First-principles data

We ran PBEsol+SOC on B2 Dy1 Fe3 (P6/mmm, hexagonal) (remark: doubtful: a reported test of magnetic order or of stability may not show what is said of it) and found that its net magnetic moment μ is 1.19 μB per atom.